First-principles data

[r2SCAN+U] Cr2Sr3O6 (I4/mmm), temp. 300 K: κ_lat = 5.3 W/m·K, isotopically pure lattice thermal conductivity = 5.3 W/m·K, lattice thermal conductivity of a polycrystal with 100 nm grains = 4.0 W/m·K, thermal diffusivity α (lattice only) = 2.1 mm²/s, isochoric volumetric heat capacity = 2.49 MJ/(m³ K), heat-capacity-weighted anharmonic phonon linewidth as a percentage of frequency = 2.2
[r2SCAN+rVV10] NbS4 (C2/c), temp. 300 K: κ_lat = 6.1 W/m·K, isotopically pure lattice thermal conductivity = 6.1 W/m·K, lattice thermal conductivity of a polycrystal with 100 nm grains = 4.1 W/m·K, thermal diffusivity α (lattice only) = 3.9 mm²/s, isochoric volumetric heat capacity = 1.58 MJ/(m³ K), heat-capacity-weighted anharmonic phonon linewidth as a percentage of frequency = 0.95
[r2SCAN+rVV10] GaCuGeTe4 (I-4), temp. 300 K: κ_lat = 5.0 W/m·K, isotopically pure lattice thermal conductivity = 5.1 W/m·K, lattice thermal conductivity of a polycrystal with 100 nm grains = 2.9 W/m·K, thermal diffusivity α (lattice only) = 3.6 mm²/s, isochoric volumetric heat capacity = 1.38 MJ/(m³ K), heat-capacity-weighted anharmonic phonon linewidth as a percentage of frequency = 1.2
[DFT (r2SCAN)] Li10Zn4O9 (P42/nmc), at 300 K: κ_lat = 5.7 W/m·K, isotopically pure lattice thermal conductivity = 5.8 W/m·K, lattice thermal conductivity of a polycrystal with 100 nm grains = 3.8 W/m·K, thermal diffusivity α (lattice only) = 1.7 mm²/s, isochoric volumetric heat capacity = 3.25 MJ/(m³ K), heat-capacity-weighted anharmonic phonon linewidth as a percentage of frequency = 2.3